1. tetragonal LiRb2TeH [P4/mmm]: HSE06 volume 30 Å³/atom